{"compound": "TiVO3", "space_group": "R3c", "method": "HSE", "calculated bandgap [eV]": 1.3}
{"compound": "Ba2Fe3O7", "space_group": "R3m, no. 160", "method": "HSE", "net spin moment [Bohr magnetons per atom]": 0.0}
{"compound": "YHf3N5", "space_group": "Cmcm, no. 63", "method": "r²SCAN", "mass per unit volume [g/cm^3]": 10.21, "energy relative to competing phases [meV/atom]": -43, "atomization energy per atom [eV/atom]": 7.20}
{"compound": "MnRuGa2", "space_group": "Fm-3m, no. 225", "method": "r²SCAN", "mean atomic volume [A^3/atom]": 14}
{"compound": "Fe6Ge2Si", "space_group": "P-62m, no. 189", "method": "r²SCAN", "net spin moment [Bohr magnetons per atom]": 1.5}
{"compound": "Tb2Mo2Fe15", "space_group": "R-3m", "method": "r²SCAN", "remark": "4f moments left out", "net spin moment [Bohr magnetons per atom]": 1.9}
{"compound": "CoPd7Ga4", "space_group": "P2_1/m, no. 11", "method": "r²SCAN", "bulk modulus [GPa]": 162}
{"compound": "Ni3Pt", "space_group": "P6_3/mmc, no. 194", "system": "double counting: fixed, bands: r2scan, kelvin: 600", "method": "r2SCAN+DMFT at 600 K with a fixed double counting, paramagnetic", "DMFT bandgap Eg in the PM phase [eV]": 0.0, "largest long-lived local moment along one axis in paramagnetic DMFT [Bohr magnetons]": 0.29, "largest single-axis instantaneous local moment from dynamical mean-field theory [Bohr magnetons]": 1.04}
{"compound": "Cs6K2AuTl11", "space_group": "R-3c, no. 167", "method": "HSE", "calculated bandgap [eV]": 0.8}
{"compound": "CuSc2S4", "space_group": "Fd-3m, no. 227", "method": "r²SCAN", "bulk modulus [GPa]": 82}
{"compound": "HfTcSb", "space_group": "F-43m, no. 216", "system": "(3 3 1) facet", "method": "r²SCAN", "surface energy [J/m^2]": 1.3}
{"compound": "SrLaMnRhO6", "space_group": "R3, no. 146", "method": "r2SCAN+U", "net spin moment [Bohr magnetons per atom]": 0.3}
{"compound": "BaTa2Zn6", "space_group": "P-6m2", "system": "no spin", "method": "r²SCAN", "mean atomic volume [A^3/atom]": 20}
{"compound": "Si2B11P", "space_group": "Cm, no. 8", "method": "r²SCAN", "formation energy from the elements [eV/atom]": -0.2}
{"compound": "Cs5Li3Al6TiF30", "space_group": "Cm, no. 8", "method": "r²SCAN", "mass per unit volume [g/cm^3]": 3.50, "energy relative to competing phases [meV/atom]": 13, "atomization energy per atom [eV/atom]": 4.97}
{"compound": "Sc3MoN5", "space_group": "R-3m, no. 166", "method": "r²SCAN", "mean atomic volume [A^3/atom]": 13}
{"compound": "ordered Sc0.2In0.8N", "space_group": "Pm, no. 6", "method": "r²SCAN", "net spin moment [Bohr magnetons per atom]": 0.0}
{"compound": "ordered Sn2.8Si3.2Bi", "space_group": "P-3, no. 147", "system": "no spin", "method": "r²SCAN", "formation energy from the elements [eV/atom]": 0.1}
{"compound": "Ca3Pm3Tl2ON", "space_group": "P4mm, no. 99", "method": "r2SCAN+rVV10", "mass per unit volume [g/cm^3]": 7.01, "energy relative to competing phases [meV/atom]": -6, "density of states at the Fermi level [per eV per atom]": 0.03}
{"compound": "Co2Hf2NbN5", "space_group": "P-3m1, no. 164", "method": "r²SCAN", "mean atomic volume [A^3/atom]": 13}
{"compound": "LiFeAlH6", "space_group": "P312, no. 149", "method": "r²SCAN", "mass per unit volume [g/cm^3]": 1.84, "energy relative to competing phases [meV/atom]": 49, "atomization energy per atom [eV/atom]": 2.84}
{"compound": "Ru3Rh", "space_group": "I4/mmm, no. 139", "method": "r²SCAN", "shear modulus G [GPa]": 205, "Young's modulus E [GPa]": 508}
{"compound": "Ba3Zn2O5", "space_group": "Fmm2, no. 42", "method": "r²SCAN", "net spin moment [Bohr magnetons per atom]": 0.0}
{"compound": "La11V12O36", "space_group": "P1", "method": "r2SCAN+U", "maximum local moment m_max [Bohr magnetons]": 1.48, "magnetic polarization J [T]": 0.00, "energy gain of the FM state over the most stable alternative spin configuration [meV per magnetic atom]": -10}